{"compound": "thiospinel CuZr₂S₄", "method": "the RPA on a reaction (on r2SCAN's orbitals)", "average discharge voltage to a 0.05 V cutoff vs. Li metal (RPA) [V]": 1.08}
{"compound": "MnFeP₂", "space_group": "Pmc2₁", "method": "the RPA on a reaction (on r2SCAN's orbitals, with some energies from r2SCAN)", "remark": "from its rivals", "average discharge voltage to a 0.05 V cutoff vs. Li metal (RPA) [V]": 0.74}
{"compound": "monoclinic wolframite ScNbO₄", "method": "the RPA on a reaction (on r2SCAN's orbitals)", "average discharge voltage to a 0.05 V cutoff vs. Li metal (RPA) [V]": 1.12}
{"compound": "ZrNbSe4", "space_group": "P2/m", "method": "the RPA on a reaction (on r2SCAN's orbitals, with some energies from r2SCAN+rVV10)", "remark": "from its rivals", "average discharge voltage to a 0.05 V cutoff vs. Li metal (RPA) [V]": 1.27}
{"compound": "TaMnP", "space_group": "Pnma", "method": "the RPA on a reaction (on r2SCAN's orbitals)", "average discharge voltage to a 0.05 V cutoff vs. Li metal (RPA) [V]": 0.46}
{"compound": "hexagonal ZrO", "method": "the RPA on a reaction (on r2SCAN's orbitals)", "average discharge voltage to a 0.05 V cutoff vs. Li metal (RPA) [V]": 0.40}